compound; system; method; remark; result
unsupported (011) nanosheet comprising 8 cationic layers of orthorhombic Pca21-ZrO2; polar axis c, with 3 HCl taken up on each face per 38 Å² cell; r²SCAN+rVV10; "not checked against measurements; it may have no barrier to the lower form; some molecules are loosely bound and turn easily; sensitive to the arrangement of H; only metastable; the k-mesh can miss a band edge"; "ionisation energy (polarization's positive face) 6.94 eV; ionisation energy (polarization's negative face) 8.10 eV; electron affinity (polarization's positive face) 4.05 eV; electron affinity (polarization's negative face) 5.21 eV; theoretical band gap (counting any surface states) 2.9 eV"
unsupported (011) nanosheet comprising 12 cationic layers of orthorhombic Pca21-HfO2; polar axis c, with 3 H2O taken up on each face and 1 × (H⁺ taken off on the positive face and H⁺ added on the negative face) per 37 Å² cell; one-shot HSE06 on r²SCAN+rVV10 orbitals and geometries; "not checked against measurements; some molecules are loosely bound and turn easily; sensitive to the arrangement of H; the k-mesh can miss a band edge"; "ionisation energy (polarization's positive face) 7.27 eV; ionisation energy (polarization's negative face) 7.19 eV; electron affinity (polarization's positive face) 1.18 eV; electron affinity (polarization's negative face) 1.09 eV; theoretical band gap (counting any surface states) 6.1 eV"
substrate-free Hf0.5Zr0.5O2 film 8 cation layers thick, cut parallel to the (100) plane of the tetragonal P42/nmc crystal; indexed on a 3.6 × 3.6 × 5.2 Å cell, Hf and Zr in alternate planes, at +3% biaxial strain, bare; r²SCAN+rVV10; "the same calculation in HSE06 missed its lab check; it may have no barrier to the lower form; only metastable; the k-mesh can miss a band edge"; ionisation energy (from the bulk band edge, mean of both faces) 7.06 eV
a free-standing (110) film of 3 cation layers cut from zinc blende (F-43m) GaN; indexed on a 4.5 × 4.5 × 4.5 Å cell, bare; r²SCAN+rVV10; "the same calculation in HSE06 missed its lab check; the k-mesh can miss a band edge"; ionisation energy (from the bulk band edge, mean of both faces) 5.99 eV